First-principles data

[r²SCAN] Ta5W4 (I4/mmm, tetragonal): W–W nearest-neighbor distance = 2.75 angstrom, nearest-neighbour Ta–W distance = 2.77 angstrom
[r²SCAN] Y2Zn2In (Cmmm, orthorhombic): Zn–Zn nearest-neighbor distance = 2.54 angstrom, nearest-neighbour Zn–In distance = 2.87 angstrom, nearest-neighbour Y–Zn distance = 3.01 angstrom
[r²SCAN] Ce6Ni6P17 (I-43m, cubic): nearest-neighbour Ni–P distance = 2.19 angstrom, P–P nearest-neighbor distance = 2.22 angstrom, nearest-neighbour Ce–P distance = 2.93 angstrom
[r²SCAN+rVV10] Rb2PbO2 (P-1): nearest-neighbour Pb–O distance = 2.11 angstrom, nearest-neighbour Rb–O distance = 2.77 angstrom
[r²SCAN+rVV10] AgTeSe3 (C2/m): Se–Se nearest-neighbor distance = 2.44 angstrom, nearest-neighbour Ag–Se distance = 2.57 angstrom, nearest-neighbour Te–Se distance = 2.77 angstrom
[r²SCAN] K2NiMnS4 (Fddd): nearest-neighbour Mn–S distance = 2.19 angstrom, nearest-neighbour Ni–S distance = 2.20 angstrom, nearest-neighbour K–S distance = 3.35 angstrom
[r²SCAN] DyCdGa (P-62m): nearest-neighbour Cd–Ga distance = 2.75 angstrom, nearest-neighbour Dy–Ga distance = 3.05 angstrom
[r²SCAN] BaLa2Ag2Sn2 (R-3m, rhombohedral): nearest-neighbour Ag–Sn distance = 2.93 angstrom, nearest-neighbour La–Ag distance = 3.09 angstrom, nearest-neighbour Ba–Sn distance = 3.68 angstrom
[r²SCAN+U] Tl2NiCrF6 (I4/mmm): nearest-neighbour Cr–F distance = 1.98 angstrom, nearest-neighbour Ni–F distance = 2.03 angstrom, nearest-neighbour Tl–F distance = 2.92 angstrom
[r²SCAN] Pd2AuSn (Fm-3m, cubic): nearest-neighbour Pd–Au distance = 2.80 angstrom, nearest-neighbour Pd–Sn distance = 2.80 angstrom
[r²SCAN] LaCu3 (R-3m, rhombohedral): Cu–Cu nearest-neighbor distance = 2.47 angstrom, nearest-neighbour La–Cu distance = 2.90 angstrom
[r²SCAN] Ta2NbIr (Ama2, orthorhombic): nearest-neighbour Ta–Nb distance = 2.56 angstrom, Ta–Ta nearest-neighbor distance = 2.58 angstrom, nearest-neighbour Ta–Ir distance = 2.86 angstrom
[r²SCAN] Mg3HfZr3 (P6_3/m, hexagonal): nearest-neighbour Hf–Zr distance = 3.10 angstrom, nearest-neighbour Mg–Zr distance = 3.10 angstrom
[r²SCAN] Rb2PaUO6 (P4/mmm, tetragonal): nearest-neighbour U–O distance = 2.16 angstrom, nearest-neighbour Pa–O distance = 2.18 angstrom, nearest-neighbour Rb–O distance = 3.06 angstrom
[r²SCAN] ZrIr (P2_1/m, monoclinic): nearest-neighbour Zr–Ir distance = 2.74 angstrom
[r²SCAN] La2CuZnAs2O2 (P-4m2, tetragonal): nearest-neighbour La–O distance = 2.37 angstrom, nearest-neighbour Cu–As distance = 2.51 angstrom, nearest-neighbour Zn–As distance = 2.51 angstrom
[r²SCAN+rVV10] LaGaBiSb (C222_1, orthorhombic): Ga–Ga nearest-neighbor distance = 2.59 angstrom, nearest-neighbour Ga–Sb distance = 2.77 angstrom, Bi–Bi nearest-neighbor distance = 3.14 angstrom, nearest-neighbour La–Sb distance = 3.33 angstrom
[r²SCAN] Sm5Ir2 (C2/c, monoclinic): nearest-neighbour Sm–Ir distance = 2.78 angstrom
[r²SCAN] Mn3FePt12 (P4/mmm): nearest-neighbour Fe–Pt distance = 2.74 angstrom, Pt–Pt nearest-neighbor distance = 2.74 angstrom, nearest-neighbour Mn–Pt distance = 2.76 angstrom
[r²SCAN] Pt9Sn2Sb (P4/mmm, tetragonal): nearest-neighbour Pt–Sn distance = 2.83 angstrom, Pt–Pt nearest-neighbor distance = 2.84 angstrom, nearest-neighbour Pt–Sb distance = 2.85 angstrom
[r²SCAN+rVV10] NaPu2Cl6 (P4_2/mnm, tetragonal): nearest-neighbour Na–Cl distance = 2.76 angstrom, nearest-neighbour Pu–Cl distance = 2.77 angstrom
[r²SCAN] Ti3PdZn2 (Pmmm, orthorhombic): nearest-neighbour Ti–Zn distance = 2.78 angstrom, nearest-neighbour Ti–Pd distance = 2.79 angstrom
[r²SCAN+rVV10] C8H15N3O2S (P-1, triclinic): nearest-neighbour H–N distance = 1.02 angstrom, nearest-neighbour C–H distance = 1.08 angstrom, nearest-neighbour C–O distance = 1.25 angstrom, nearest-neighbour C–N distance = 1.36 angstrom, nearest-neighbour C–S distance = 1.69 angstrom
[r²SCAN] Mg4ZnSn3 (P4/mmm, tetragonal): nearest-neighbour Mg–Zn distance = 2.86 angstrom, nearest-neighbour Mg–Sn distance = 3.16 angstrom
[r²SCAN] Sc6IrAg5 (Cmmm, orthorhombic): nearest-neighbour Sc–Ir distance = 2.81 angstrom, nearest-neighbour Sc–Ag distance = 2.87 angstrom
[r²SCAN] La2PdSn2 (C2/m, monoclinic): nearest-neighbour Pd–Sn distance = 2.71 angstrom, nearest-neighbour La–Sn distance = 3.20 angstrom, nearest-neighbour La–Pd distance = 3.22 angstrom
[r²SCAN] Nb2Pd9Ga (P4/mmm, tetragonal): nearest-neighbour Nb–Pd distance = 2.72 angstrom, nearest-neighbour Pd–Ga distance = 2.77 angstrom, Pd–Pd nearest-neighbor distance = 2.77 angstrom
[r²SCAN] CrU2S6 (P2_1/c, monoclinic): nearest-neighbour Cr–S distance = 2.36 angstrom, nearest-neighbour U–S distance = 2.64 angstrom
[r²SCAN] Sc4Ta2In3C3 (C2/c, monoclinic): nearest-neighbour Ta–C distance = 2.13 angstrom, nearest-neighbour Sc–C distance = 2.30 angstrom, In–In nearest-neighbor distance = 3.05 angstrom
[r²SCAN+rVV10] ThPaPu2As4 (P2/m, monoclinic): nearest-neighbour Pa–As distance = 2.89 angstrom, nearest-neighbour Pu–As distance = 2.92 angstrom, nearest-neighbour Th–As distance = 2.96 angstrom
[r²SCAN] BaCu2Si2O7 (Pnma, orthorhombic): nearest-neighbour Si–O distance = 1.61 angstrom, nearest-neighbour Cu–O distance = 1.91 angstrom, nearest-neighbour Ba–O distance = 2.72 angstrom
[r²SCAN+rVV10] RbInThCl6 (P-31c, trigonal): nearest-neighbour Th–Cl distance = 2.69 angstrom, nearest-neighbour In–Cl distance = 3.16 angstrom, nearest-neighbour Rb–Cl distance = 3.28 angstrom